DFT results

compound; space group; system; theory; remark; result; expt.
NiBa2O4; I4/mmm; -; r²SCAN; the magnetic order is undecided; "maximum local moment m_max 0.70 Bohr magnetons; μ_0M_s 0.09 T; spin polarization ratio at the Fermi energy (absolute value) 65 %; FM stabilisation energy against the most favourable competing order 0.0 meV per magnetic atom"; -
Mg3W5Ag2; P4/mmm; -; r²SCAN; -; volume per atom 17 Å³ per atom; -
Ru3As2; P-4m2; -; r²SCAN+rVV10; -; "maximum local moment m_max 0.94 Bohr magnetons; μ_0M_s 0.41 T; spin polarization ratio at the Fermi energy (absolute value) 46 %; FM stabilisation energy against the most favourable competing order 9 meV per magnetic atom"; -
Ca3TiO5; Pnma; -; r²SCAN; -; "crystallographic density D_x 3.39 g/cm³; formation energy with respect to competing phases 104 meV per atom; cohesive energy 6.04 eV per atom"; -
SrTeF6; P212121; -; r²SCAN; -; calculated minimum direct energy gap 6.15 eV; -
rock-salt cadmium(II) sulfide; -; -; r²SCAN; -; "crystallographic density D_x 5.92 g/cm³; formation energy with respect to competing phases 80 meV per atom; cohesive energy 2.74 eV per atom"; "CdS (P63mc): cohesive energy 132 kcal/mol; CdS (wurtzite, zincblende): density 4.82 g/cm³ (300 K)"
Mn4CN; P-6m2; -; r²SCAN; -; B_0 103 GPa; -
AlFe3K4O8; Cc; -; r²SCAN+U; -; volume per atom 15 Å³ per atom; -
Y4RuTe; Pnma; -; r²SCAN; the magnetic order is undecided; net magnetization 0.1 μB per atom; -
FeCuBaF6; P21/c; -; r²SCAN+U; -; calculated minimum direct energy gap 0.42 eV; -
Ta3N2; P63/mmc; -; r²SCAN; -; "crystallographic density D_x 15.26 g/cm³; formation energy with respect to competing phases 181 meV per atom; cohesive energy 7.67 eV per atom; density of states at the Fermi level 0.28 per eV per atom"; -
Sc2Mn2Se5; Cm; -; r²SCAN+rVV10; -; calculated bandgap energy 0.5 eV; -
Zr2AgSi; P2/m; -; r²SCAN; -; net magnetization 0.0 μB per atom; -
Co2O3 (cobalt sesquioxide); I-4m2; -; r²SCAN+U+rVV10; -; net magnetization 0.0 μB per atom; -
GeTaSe4; Pnnm; -; r²SCAN+rVV10; -; volume per atom 26 Å³ per atom; -
InFe3O6(10-1) surface; Pc; -; r²SCAN; -; γ_surf 1.3 J m-2; -
ZrTiCr2Ge2; P4/nmm; -; r²SCAN; -; "maximum local moment m_max 2.97 Bohr magnetons; μ_0M_s 0.00 T; spin polarization ratio at the Fermi energy (absolute value) 0.00 %; FM stabilisation energy against the most favourable competing order -378 meV per magnetic atom"; -
RhFeYSi2; P4/nmm; double counting: fixed, bands: pbesol, kelvin: 600; PBEsol+DMFT at 600 K with a fixed double counting; -; smaller of the magnetic-ion shares of the valence and conduction band edge states in DMFT, taken as 0 when no gap exists or a wide band sets it 0.00 %; -
MoGeBi; Cccm; -; r²SCAN+rVV10; -; E_f 0.0 eV per atom; -
V4PdGa3; P-4m2; -; GGA-PBEsol; -; net magnetization 0.0 μB per atom; -
delafossite copper(I) chromite; -; -; r²SCAN+U; -; "modulus of rigidity (G) 57 GPa; Young's modulus 155 GPa"; -
ThMo2Tc3O14; R-3m; -; r²SCAN+U; -; B_0 107 GPa; -
AlPt3O2(0001) surface; P-3m1; -; r²SCAN; -; γ_surf 1.4 J m-2; -
Bi3RhCa3; C2/m; -; r²SCAN; -; "crystallographic density D_x 7.07 g/cm³; formation energy with respect to competing phases 84 meV per atom; cohesive energy 3.40 eV per atom; density of states at the Fermi level 0.56 per eV per atom"; -
MoMnLiO4F; Cc; -; r²SCAN; -; "crystallographic density D_x 3.66 g/cm³; formation energy with respect to competing phases 43 meV per atom; cohesive energy 5.20 eV per atom"; -
NiCuO3; Cmmm; -; r²SCAN; -; "formation energy with respect to competing phases 32 meV per atom; density of states at the Fermi level 0.29 per eV per atom"; -
Ga2TeSe2; I41md; -; r²SCAN+rVV10; -; calculated minimum direct energy gap 2.16 eV; -
MnFe2GaN4; I-4; -; r²SCAN; -; volume per atom 11 Å³ per atom; -
In3Rh4Hf; I4/mmm; -; r²SCAN; -; net magnetization 0.0 μB per atom; -
Ni3Mn2Th; Cmmm; -; r²SCAN; -; calculated bandgap energy 0.0 eV; -
GdTaB4; P6/mmm; -; r²SCAN; -; "crystallographic density D_x 10.09 g/cm³; formation energy with respect to competing phases -30 meV per atom; cohesive energy 6.87 eV per atom; density of states at the Fermi level 0.13 per eV per atom"; -
MoGe3P5; P23; -; r²SCAN+rVV10; -; "crystallographic density D_x 5.19 g/cm³; formation energy with respect to competing phases 90 meV per atom; cohesive energy 4.13 eV per atom; density of states at the Fermi level 0.18 per eV per atom"; -